DFT results

[r2SCAN+rVV10] TiW2NiSi4 [Pm, No. 6]: formation energy per atom = -0.21 eV per atom
[MACE-MPA-0 (machine-learned potential)] Ba4O2TeSe [Amm2]: formation energy per atom = -2.20 eV per atom
[OFR2] NbPd2Al [P4/mmm, No. 123]: formation energy per atom = -0.61 eV per atom
[optB88-vdW] AuAlSiSe4 [I-4]: formation energy per atom = -0.48 eV per atom
[r2SCAN] C10H8As3O6Ta [C2, No. 5] (remark: doubtful: it includes the strain energy of another functional's geometry): formation energy per atom = -0.26 eV per atom
[r2SCAN] Cu4InGaAl2S8 [Amm2, No. 38]: formation energy per atom = -0.82 eV per atom
[MACE-MPA-0+D3(BJ) (machine-learned potential)] TeAs2 [P-3m1]: formation energy per atom = 0.01 eV per atom
[r2SCAN+D3(BJ)] ScAlSb2 [P63mc, No. 186]: formation energy per atom = -0.44 eV per atom
[HSE06] MoWCoNi2Si4 [C2, No. 5], C2 ordered phase, 0% dissimilar pairs (remark: doubtful: it includes the strain energy of another functional's geometry): formation energy per atom = 0.00 eV per atom
[vdW-DF3-opt2] LaGa [Pm-3m, No. 221]: formation energy per atom = -0.59 eV per atom
[PET-OMat-S (machine-learned potential)] Ag3Ga2FeSeS5 [P1]: formation energy per atom = -0.39 eV per atom
[PBEsol] CdGaSbS [R3m]: formation energy per atom = -0.36 eV per atom
[HSE06] YTaN2O [Pmc21, No. 26]: formation energy per atom = -2.10 eV per atom
[RPA@r2SCAN] TiNi2Al [P4/mmm, No. 123]: formation energy per atom = -0.49 eV per atom
[PBEsol] Ca3HfMn2O9 [P-3m1, No. 164]: formation energy per atom = -2.72 eV per atom
[LDA] InB3N4 [Cm, No. 8] (remark: doubtful: it includes the strain energy of another functional's geometry): formation energy per atom = -0.88 eV per atom